First-principles data

Crystal; System; Method; Remark; Core-level Ru 3d5/2 binding energy (from the Fermi level, calibrated to one measured line) [eV]; Core-level Ru 3d5/2 binding-energy shift (relative to the substrate's own line) [eV]; Initial-state part of the Ru 3d5/2 shift (relative to the substrate's own line) [eV]; Final-state (screening) part of the Ru 3d5/2 shift (relative to the substrate's own line) [eV]
bare Ru(0001); "surface Ru atom (bonded to 9 Ru, and to Al of the adsorbate; level with the adsorbate-free surface's top heavy atom; one of 3 alike) beside reacted AlMe2Cl (split into CH3Al (on Ru), CH3 (on Ru) and Cl (on Ru)), coverage 0.99 per nm²"; r²SCAN ΔSCF on r²SCAN+rVV10 geometries; "its lab check passed, but had no case like this; other products may be lower"; 279.60; -0.40; -0.37; -0.03